Simulation summary

RbHoSeS (space group R3m) was studied in r2SCAN+rVV10, where its enthalpy of formation equals -2.1 eV per atom.
Within r2SCAN meta-GGA, Ba2LaIr (space group R3m) is found to have an enthalpy of formation of -0.3 eV per atom.
Sr3RhRu2O9 (space group P-3m1) was studied in r2SCAN meta-GGA, where its enthalpy of formation equals -2.0 eV per atom.
Ca2NiIrO6 (space group P21/c) was studied in r2SCAN+U, where its enthalpy of formation equals -2.0 eV per atom.
Within r2SCAN meta-GGA, In3Ga8Al3 (space group Immm) is found to have an enthalpy of formation of 0.1 eV per atom.
YScGa4 (space group Immm) was studied in r2SCAN meta-GGA, where its enthalpy of formation equals -0.7 eV per atom.
BiF3 (space group Cmcm) was studied in r2SCAN+rVV10, where its enthalpy of formation equals -2.6 eV per atom. In experiments on BiF3 (phase not stated), the formation enthalpy is -900 kJ/mol (298 K).
Sc3AgGa (space group Cmcm) was studied in r2SCAN meta-GGA, where its enthalpy of formation equals -0.4 eV per atom.
Within r2SCAN+U, BaLa4Cr4TiO15 (space group Cmmm) is found to have an enthalpy of formation of -3.2 eV per atom.
Within r2SCAN meta-GGA, Ca2Pd4ZnSn3 (space group P-4m2) is found to have an enthalpy of formation of -0.7 eV per atom.
TaSe2 (space group C2/m) was studied in r2SCAN+rVV10, where its enthalpy of formation equals -0.9 eV per atom.
Ta2Co2Rh (space group P4/mbm) was studied in r2SCAN meta-GGA, where its enthalpy of formation equals -0.2 eV per atom.
Within r2SCAN meta-GGA, Mg7Sn5 (space group C2/m) is found to have an enthalpy of formation of -0.1 eV per atom.
Within r2SCAN meta-GGA, V4Cr3 (space group R-3m) is found to have an enthalpy of formation of 0.1 eV per atom.
Sc2PtZn16 (space group R3m) was studied in r2SCAN meta-GGA, where its enthalpy of formation equals -0.3 eV per atom.
KCe2CuS4 (space group Cmcm) was studied in r2SCAN meta-GGA, where its enthalpy of formation equals -1.9 eV per atom.
Within r2SCAN+U, NaPuSn2Cl8 (space group P-1) is found to have an enthalpy of formation of -1.7 eV per atom.
Eu3Ir2H12 (space group P-3m1) was studied in r2SCAN meta-GGA, where its enthalpy of formation equals -0.7 eV per atom.
Sb8Se9 (space group R-3m) was studied in r2SCAN+rVV10, where its enthalpy of formation equals -0.2 eV per atom.
Y2Ni7P4 (space group Pmn21) was studied in r2SCAN meta-GGA, where its enthalpy of formation equals -0.9 eV per atom.
MgAg2Ga (space group P4/mmm) was studied in r2SCAN meta-GGA, where its enthalpy of formation equals -0.1 eV per atom.
Within r2SCAN+rVV10, Rb2NaTl3I6 (space group C2/m) is found to have an enthalpy of formation of -1.2 eV per atom.
Within r2SCAN meta-GGA, Nb3Rh3Pd2 (space group Pmmm) is found to have an enthalpy of formation of -0.4 eV per atom.
Na5Ti2S6 (space group C2/c) was studied in r2SCAN meta-GGA, where its enthalpy of formation equals -1.5 eV per atom.
ScFe4B4 (space group P42/n) was studied in r2SCAN meta-GGA, where its enthalpy of formation equals -0.3 eV per atom.
Within r2SCAN meta-GGA, CaRh2Ga2 (space group I4/mmm) is found to have an enthalpy of formation of -0.8 eV per atom.
Within r2SCAN meta-GGA, SrCa6La (space group C2/m) is found to have an enthalpy of formation of 0.0 eV per atom.
Within r2SCAN+rVV10, SrSn2Se3 (space group P-3m1) is found to have an enthalpy of formation of -1.0 eV per atom.
Ca2PdO3 (space group Immm) was studied in r2SCAN meta-GGA, where its enthalpy of formation equals -2.3 eV per atom.
Within r2SCAN meta-GGA, Sc6In3Al (space group P21/m) is found to have an enthalpy of formation of -0.4 eV per atom.
Within r2SCAN meta-GGA, Na5AgO4 (space group C2/m) is found to have an enthalpy of formation of -1.2 eV per atom.
Ca2Cu3Si (space group R-3m) was studied in r2SCAN meta-GGA, where its enthalpy of formation equals -0.2 eV per atom.